optB88-vdW//r2SCAN+rVV10 run on pristine Mo(110), reaction MoCp2H2 → MoH(C5H5)2* + H* (MoCp2H2 = bis(cyclopentadienyl)dihydridomolybdenum) at a full inhibitor layer of butanethiol (bound by BuSH → C4H9S* + ½ H2; 5.9 per nm²), less one molecule per cell,, 1.54 nm² cell (remark: not checked against measurements; from a constrained structure, not a true saddle; the inhibitors move aside, over an unknown barrier; the top may be a constrained point on the way into the layer) finished: apparent barrier (transition state vs. separated reactants) = 0.77 eV, shift of the transition-state energy by the inhibitor, inhibited less uninhibited surface, each at its best site = 3.52 eV